{"formula": "Sn2Ca5As6", "sg": "Pbam", "xc": "r2SCAN+rVV10 and r2SCAN", "frequency ω of the strongest infrared-active mode [cm⁻¹]": 186, "absolute infrared intensity of the most intense band [km/mol]": 847, "sum of infrared (IR) band intensities [km/mol]": 4396, "highest LO frequency of the IR-active modes [cm⁻¹]": 258}
{"formula": "Ag2NiGaF7", "sg": "Imma", "xc": "r2SCAN+U and HSE06", "frequency ω of the strongest infrared-active mode [cm⁻¹]": 517, "absolute infrared intensity of the most intense band [km/mol]": 324, "sum of infrared (IR) band intensities [km/mol]": 2309, "highest LO frequency of the IR-active modes [cm⁻¹]": 585}
{"formula": "BeZnTe2", "sg": "Pna21", "xc": "r2SCAN+rVV10 and r2SCAN", "frequency ω of the strongest infrared-active mode [cm⁻¹]": 442, "absolute infrared intensity of the most intense band [km/mol]": 165, "sum of infrared (IR) band intensities [km/mol]": 978, "highest LO frequency of the IR-active modes [cm⁻¹]": 474}
{"formula": "SnB4S7", "sg": "Pmn21", "xc": "r2SCAN meta-GGA", "frequency ω of the strongest infrared-active mode [cm⁻¹]": 739, "absolute infrared intensity of the most intense band [km/mol]": 1231, "sum of infrared (IR) band intensities [km/mol]": 5162, "highest LO frequency of the IR-active modes [cm⁻¹]": 773}
{"formula": "K3InP2", "sg": "Ibam", "xc": "r2SCAN+rVV10 and r2SCAN", "frequency ω of the strongest infrared-active mode [cm⁻¹]": 207, "absolute infrared intensity of the most intense band [km/mol]": 776, "sum of infrared (IR) band intensities [km/mol]": 1807, "highest LO frequency of the IR-active modes [cm⁻¹]": 286}
{"formula": "magnesium pyrovanadate", "sg": "C2/m", "xc": "r2SCAN meta-GGA", "frequency ω of the strongest infrared-active mode [cm⁻¹]": 644, "absolute infrared intensity of the most intense band [km/mol]": 2964, "sum of infrared (IR) band intensities [km/mol]": 13729, "highest LO frequency of the IR-active modes [cm⁻¹]": 1032}
{"formula": "6H-WCr2Ba3O9", "sg": "P63/mmc", "xc": "r2SCAN+U and PBEsol+U", "frequency ω of the strongest infrared-active mode [cm⁻¹]": 521, "absolute infrared intensity of the most intense band [km/mol]": 3772, "sum of infrared (IR) band intensities [km/mol]": 16412, "highest LO frequency of the IR-active modes [cm⁻¹]": 726}
{"formula": "LiUO2(AsO4)·4H2O", "sg": "P4/n", "xc": "r2SCAN+rVV10 and r2SCAN", "frequency ω of the strongest infrared-active mode [cm⁻¹]": 3423, "absolute infrared intensity of the most intense band [km/mol]": 4230, "sum of infrared (IR) band intensities [km/mol]": 16984, "highest LO frequency of the IR-active modes [cm⁻¹]": 3522}